DFT results

GGA-PBEsol run on PdSbF6 (space group Fm-3m) finished: ΔEf = -1.78 eV/atom
HSE06 run on Sc2IrNi3 (space group R-3m) finished: ΔEf = -0.60 eV/atom
HSE06 run on CaAs2 (space group Pnma) (remark: doubtful: it includes the strain energy of another functional's geometry) finished: ΔEf = -0.81 eV/atom
GGA-PBEsol run on Sr3PdCu (space group P21/m) finished: ΔEf = -0.23 eV/atom
LDA run on Rh6NiPt (space group Cmmm) (remark: doubtful: it includes the strain energy of another functional's geometry) finished: ΔEf = 0.03 eV/atom
HSE06 run on ScTaAu8 (space group P4/m) finished: ΔEf = -0.30 eV/atom
GGA-PBEsol run on RuCo4NiCu2 (space group Immm) finished: ΔEf = 0.18 eV/atom
r²SCAN run on CaPb3Cu4As4F4 (space group I4mm) finished: ΔEf = -1.18 eV/atom
PET-OMat-S (machine-learned potential) run on Cd4SnSe5 (space group I4/mmm) finished: ΔEf = -0.47 eV/atom
MS-PBEl run on Cr2Al (space group P-3m1) (remark: doubtful: it includes the strain energy of another functional's geometry) finished: ΔEf = 0.00 eV/atom [lab value: Cr2Al (C11, I4/mmm): formation enthalpy -0.113 eV/atom]
HSE06 run on GeBiTe3 (space group P2_1/m), free-standing 2D crystal, number of layers: 1 (remark: doubtful: it includes the strain energy of another functional's geometry) finished: ΔEf = -0.07 eV/atom
PET-MAD-S 1.6 (machine-learned potential) run on In2Ga3P3S3 (space group Pmm2) finished: ΔEf = -0.62 eV/atom
r²SCAN run on VPt4 (space group I4/m) finished: ΔEf = -0.39 eV/atom
HSE06 run on GaAlS3 (space group Pnma) finished: ΔEf = -1.02 eV/atom
mBEEF run on Ta4CoAl (space group P4/mcc) (remark: doubtful: it includes the strain energy of another functional's geometry) finished: ΔEf = -0.16 eV/atom
SevenNet-l3i5+D3(BJ) (machine-learned potential) run on InGa3Te2Se2 (space group Cm) finished: ΔEf = -0.38 eV/atom
HSE06 run on Y3Ru2In (space group P4/mmm) (remark: doubtful: it includes the strain energy of another functional's geometry) finished: ΔEf = -0.55 eV/atom
SevenNet-l3i5 (machine-learned potential) run on Hf4Zr4Ir4CoNi3 (space group P-43m) finished: ΔEf = -0.65 eV/atom
GGA-PBEsol run on OsGa2 (space group Fddd) finished: ΔEf = -0.20 eV/atom
MS2 run on InNbO4 (space group P2/c) finished: ΔEf = -2.43 eV/atom
LDA run on HfTi2N2 (space group Immm) (remark: doubtful: it includes the strain energy of another functional's geometry) finished: ΔEf = -2.07 eV/atom
r²SCAN run on TaTi3V6Cu2 (space group R3m) finished: ΔEf = 0.00 eV/atom
PET-OMAD-S (machine-learned potential) run on Hf2Te3 (space group P2_1/m) finished: ΔEf = -0.81 eV/atom
GGA-PBEsol run on AuIn2SnBi (space group P3m1) finished: ΔEf = -0.05 eV/atom